In2TeS4 [I4/m]; r2SCAN and r2SCAN+rVV10; highest polar LO phonon frequency: 323 cm-1